Calculated properties

| formula | system | functional | shortest bond length Sn-N [Å] | longest bond length Sn-N [Å] | height above the adsorbate-free surface's top heavy atom [Å] |
|---|---|---|---|---|---|
| SiO2(101) (α-cristobalite, 4.9 F nm⁻²) | Sn atom (bonded to 4 N) of intact adsorbed Sn(NMe2)4, 0.61 nm⁻² coverage | r²SCAN+rVV10 | 2.01 | 2.16 | 2.1 |